{"formula": "m-hafnia", "case": "Si_Hf-W_Hf complex, N↑ − N↓ equivalent to 2 μB at q = -2 and 1 μB at q = -3, higher-lying local minimum at q = -2", "xc": "DD-r2SCAN", "remark": "the pair isn't bound at some charges", "total mass-weighted distortion ΔQ (-2/-3) [amu^½ Å]": 1.77, "largest shift in atomic position between the relaxed -2 and -3 charge states [Å]": 0.17}
{"formula": "aluminum nitride", "case": "Re_Al, spin magnetic moments of 2 and 1 μB in charge states +2 and +1, respectively", "xc": "HISS", "total mass-weighted distortion ΔQ (+2/+1) [amu^½ Å]": 2.19, "largest shift in atomic position between the relaxed +2 and +1 charge states [Å]": 0.14}
{"formula": "cubic diamond (carbon)", "case": "Y_C, spin magnetic moments of 0 and 1 μB in charge states +1 and 0, respectively", "xc": "DD-r2SCAN", "remark": "the spin is unsure; may be a broken-symmetry spin state", "total mass-weighted distortion ΔQ (+1/0) [amu^½ Å]": 0.25, "largest shift in atomic position between the relaxed +1 and 0 charge states [Å]": 0.03}
{"formula": "O-vacancy defect near the interface of an amorphous La2O3 film on amorphous SiO2", "case": "at a depth of 1.8 Å in amorphous La2O3 from interface 1, 4-fold coordinated by La", "xc": "HSE06", "remark": "one site in one model; the glass itself may hold the carrier; the defect moves or rebonds away from this site; not converged with the cell's size; a lower structure may be missing; this method missed its lab check; includes rebonding", "mass-weighted distortion ΔQ (+2/0) [amu^½ Å]": 22.3}
{"formula": "monoclinic ZrO2", "sg": "P21/c", "case": "interstitial C, net spin 0 μB at charge 0 and 1 μB at charge -1, in a metastable form at charge 0", "xc": "HISS", "remark": "one charge is never the lowest (negative U)", "total mass-weighted distortion ΔQ (0/-1) [amu^½ Å]": 2.81, "largest shift in atomic position between the relaxed 0 and -1 charge states [Å]": 0.41}
{"formula": "β-gallium(III) oxide", "sg": "C2/m, monoclinic", "case": "Zr_Ga-Va_O complex, on a 6-coordinated Ga (⟨Ga–O⟩ = 2.00 Å) and a 4-coordinated O (⟨O–Ga⟩ = 2.01 Å), M = 1 μB (q = +2) and 0 μB (q = +1), metastable structure at q = +2, +1", "xc": "HISS", "remark": "one charge is never the lowest (negative U); the pair isn't bound at some charges", "total mass-weighted distortion ΔQ (+2/+1) [amu^½ Å]": 3.57, "largest shift in atomic position between the relaxed +2 and +1 charge states [Å]": 0.33}
{"formula": "4H-SiC", "sg": "P63mc", "case": "As on Si's site next to Cl on C's site, on the hexagonal site of Si and the quasi-cubic site of C, net spin 0 μB at charge +2 and 1 μB at charge +1, in a metastable form at charge +1", "xc": "HSE06", "total mass-weighted distortion ΔQ (+2/+1) [amu^½ Å]": 1.56, "largest shift in atomic position between the relaxed +2 and +1 charge states [Å]": 0.27}
{"formula": "MgO", "sg": "Fm-3m", "case": "Cr on Mg's site, net spin 3 μB at charge +1 and 4 μB at charge 0", "xc": "HISS", "total mass-weighted distortion ΔQ (+1/0) [amu^½ Å]": 1.63, "largest shift in atomic position between the relaxed +1 and 0 charge states [Å]": 0.23}